DFT results

a free-standing (101) film of 6 cation layers cut from tetragonal (P42/nmc) Hf0.5Zr0.5O2, indexed on a 3.6 × 3.6 × 5.2 Å cell, Hf and Zr in alternate planes, bare, doped with 2 Y for Hf and 1 O vacancy per 45 Å² cell, dopants in the outermost cation layer / LDA on r2SCAN+rVV10 geometries (remark: the same calculation in r2SCAN+rVV10 missed its lab check; the doped film is only metastable; the doped film is only metastable with the dopants in the middle) / segregation energy ΔE_seg (zero for Y at the film centre, negative = more stable) -0.588 eV per Y
t-HfO2 (101) slab in vacuum (P42/nmc, 6 cation layers), indexed on a 3.6 × 3.6 × 5.2 Å cell, 1×2 cell, bare, doped with 2 Y for Hf and 1 O vacancy per 89 Å² cell, dopants in the second cation layer / LDA on r2SCAN+rVV10 geometries (remark: the same calculation in r2SCAN+rVV10 missed its lab check; the doped film is only metastable; the doped film is only metastable with the dopants in the middle) / segregation energy ΔE_seg (zero for Y at the film centre, negative = more stable) -0.576 eV per Y